When the reaction AsH3(g) → AsH2* + H* (dissociative adsorption) at the two atoms of one dimer (bare Si and bare Si) on clean silicon (001) 2×1 surface with one gallium atom in the nearest like top-layer site not bonded to the site (2.36 nm² cell) is calculated with HSE06-D3(BJ)//r2SCAN+rVV10 (remark: not checked against measurements), the adsorption energy before reaction (negative if bound) is -1.08 eV and the reaction energy (from the separated reactants to the product) is -2.60 eV.
We ran r2SCAN+rVV10 on the reaction Ge2H6(g) → GeH3* + GeH3* (dissociative adsorption) at two bonded surface atoms (bare Ge and bare Ge) on H-covered Ge(110) surface, apart from the reacting sites (1.36 nm² cell) (remark: not checked against measurements) and found that its adsorption energy before reaction (negative if bound) is -0.45 eV and its reaction energy (from the separated reactants to the product, at the best site found) is -2.01 eV.
When the reaction SiH4(g) → SiH3* + H* (dissociative adsorption) at the two atoms of one dimer (bare Ge and bare Ge) on clean Si(001)-(2×1) surface with Ge as the topmost atomic layer (2.36 nm² cell) is calculated with r2SCAN+rVV10 (remark: not checked against measurements), the adsorption energy before reaction (negative if bound) is -0.35 eV and the reaction energy (from the separated reactants to the product) is -1.59 eV.
When the ligand transfer F* + Zn(CH3)2 → CH3* + ZnF(CH3), which hands CH3 to a top Si atom (originally bonded to 3 O and 1 F) on α-cristobalite SiO2(101) with 4.9 F per nm² (1.63 nm² cell) is calculated with r2SCAN+rVV10 (remark: not checked against measurements), the adsorption energy before reaction (negative if bound) is -0.37 eV, the reaction energy (from the separated reactants to the separated products) is 0.25 eV, the reaction energy (from the separated reactants to the adsorbed products, before desorption) is -0.27 eV and the desorption energy of the gaseous product is 0.53 eV.
We ran ωB97M-V//r2SCAN+rVV10 on the reaction SiCl2(g) + H* → SiHCl2* (insertion in a surface bond) at a surface Si atom on 4H-SiC(0001) covered with H (0.98 nm² cell) (remark: not checked against measurements) and found that its adsorption energy before reaction (negative if bound) is -0.31 eV and its reaction energy (from the separated reactants to the product) is -1.14 eV.
We ran HSE06-D3(BJ)//r2SCAN+rVV10 on the reaction Ge2H6(g) → GeH3* + GeH3* (dissociative adsorption; GeH3 goes to the Si atom and GeH3 to the Sn atom) at the two atoms of one dimer (bare Si and bare Sn) on hydrogen-passivated (2×1) reconstruction of the silicon (001) surface, outside the reaction site (2.36 nm² cell) (remark: not checked against measurements) and found that its adsorption energy before reaction (negative if bound) is -0.80 eV and its reaction energy (from the separated reactants to the product) is -2.38 eV.
We ran ωB97M-V//r2SCAN+rVV10 on the reaction N-SiH(NMe2)2* + N2H4 → N-SiH(NMe2)(NHNH2)* + HNMe2 (co-reactant's ligand exchange; following N-H* + SiH(NMe2)3 → N-SiH(NMe2)2* + HNMe2; the grafted Si is bonded to one NH of the surface) on β-phase Si3N4(0001) with surface group densities of 6.0 nm⁻² (NH2) and 6.0 nm⁻² (NH) (1.50 nm² cell) (remark: not checked against measurements) and found that its adsorption energy before reaction (negative if bound) is -0.50 eV, its reaction energy (from the separated reactants to the separated products) is 0.18 eV, its reaction energy (from the separated reactants to the separated products, at the best site found) is -0.01 eV, its reaction energy (from the separated reactants to the adsorbed products, before desorption) is -0.23 eV and its desorption energy of the gaseous product is 0.41 eV.
We ran RPBE//r2SCAN+rVV10 on the etch step (*Si)3Si(CH3) + H2O(g) → (*Si)3Si(OH) + CH4(g) (H2O replacing CH3) on Si(111), with one CH3 on each top Si atom (1.15 nm² cell) (remark: not checked against measurements) and found that its adsorption energy before reaction (negative if bound) is 0.05 eV, its reaction energy (from the separated reactants to the separated products) is -1.04 eV, its reaction energy (from the separated reactants to the adsorbed products, before desorption) is -0.98 eV and its desorption energy of the gaseous product is -0.06 eV.